{"formula": "gas-phase oxidative addition Ir(C2H4)Cp + HBr → IrH(C2H4)CpBr", "xc": "ωB97X-D3(BJ)", "Br···H distance for the cleaved bond in the product [angstrom]": 2.68, "Mayer bond order of the broken Br-H bond in the product": 0.02, "interatomic distance R(Ir-Br) of the newly created bond in the product [angstrom]": 2.47, "product Mayer bond order for the newly created Ir–Br bond": 0.77, "interatomic distance R(Ir-H) of the newly created bond in the product [angstrom]": 1.57, "product Mayer bond order for the newly created Ir–H bond": 0.84}